Calculated properties

formula & system & functional & remark & E$_{B}$(Cu 2p3/2) (E$_{F}$ = 0, calibrated to one experimental line) [eV] & ΔBE(Cu 2p3/2) vs. the substrate peak [eV] & Cu 2p3/2 CLS in the initial-state approximation, relative to the substrate peak [eV] & screening component of the substrate-referenced copper 2p3/2 binding-energy shift [eV] \\
\hline
clean Cu(111) & surface Cu atom (bonded to 9 Cu, and to W of the adsorbate; 0.2 Å below the adsorbate-free surface's top heavy atom) beside intact adsorbed WCl5, coverage 1.14 per nm² & r2SCAN ΔSCF on r2SCAN+rVV10 geometries & its lab check passed, but had no case like this; may be in another magnetic state & 932.26 & -0.55 & 0.39 & -0.94 \\